First-principles data

Crystal & Space group & Functional & Polycrystalline shear wave velocity [km/s] & Elastic-constant Debye temperature T$_{D}$ [K] \\
\hline
Mg$_{4}$SnSiO$_{8}$ & F$\bar{4}$3m & rigid-ion Morse (force field) & 3.748 & 566.6 \\
Co$_{2}$Pd$_{3}$PtNi$_{2}$ & Amm2 & PET-OMat-S (machine-learned potential) & 2.613 & 366.6 \\
MnCoFe$_{4}$O$_{8}$ & F$\bar{4}$3m & SevenNet-0 (machine-learned potential) & 2.890 & 427.6 \\
MgZn3F8 & Immm & PBEsol & 2.942 & 436.2 \\